Simulation summary

| compound | symmetry | system | lab value | functional | remark | result |
|---|---|---|---|---|---|---|
| tetragonal GaBP$_2$ | P$\bar{4}$m2 | - | - | DFT (LDA) | doubtful: it includes the strain energy of another functional's geometry | energy of mixing from BP and GaP in the F-43m structure 218.7 meV/atom |
| delta′-NbN | - | +1% equibiaxial strain in (0001) | - | DFT-PBE | - | density of states within about 0.2 eV of the Fermi level 0.210 states/eV per atom; mean Fermi velocity 4.809 10⁵ m/s; energy relative to the unstrained cell 4.749 meV/atom; mean in-plane stress, positive in tension 6.762 GPa |
| hexagonal intermetallic TaWCo$_6$ | P$\bar{6}$m2 | - | - | DFT-PBEsol | - | volume 11.3 Å³/atom |
| cubic titanium niobium hydride TiNb$_3$H$_8$ | Pm$\bar{3}$m | - | - | MS2 | - | density of states within about 0.4 eV of the Fermi level 0.366 states/eV per atom; energy of mixing from TiH2 and NbH2 in the Fm-3m structure -0.819 meV/atom |
| marcasite-type FeSe$_2$ | - | - | Debye temperature 366 K (calorimetric) | PET-OMAD-S (machine-learned potential) | - | elastic Debye temperature 456.3 K |
| rhombohedral AlBP$_2$ | R3m | - | - | DFT-PBE | - | calculated band gap 0.63 eV |
| trigonal ZnSiN$_2$ | P3m1 | - | - | PET-OMat-S (machine-learned potential) | - | bulk modulus 162 GPa |
| cubic intermetallic HfAg$_2$In | Fm$\bar{3}$m | - | - | DFT (LDA) | without LO-TO splitting | highest zone-center phonon frequency 143 cm-1 |
| AlB2-type ScB$_2$ | - | -1.6% equibiaxial strain in (10$\bar{1}$0) | unstrained ScB2 (P6/mmm): resistivity 55 μΩ cm (293 K, approximate, read from a figure) | DFT-r2SCAN | - | phonon-limited resistivity at 300 K 7.9 μΩ cm |
| delafossite AgInO$_2$ | - | under 4 GPa | AgInO2 (R-3m) at ambient pressure: band gap 2.0 eV | HSE06@PBE | - | calculated band gap 1.62 eV |
| α-Sn | Fd-3m | - | bulk modulus 42.5 GPa (semiconducting form) | PET-OMAD-S (machine-learned potential) | - | bulk modulus 42 GPa |
| half-Heusler ZrCoAs | - | - | - | AM05 | - | volume 15.9 Å³/atom |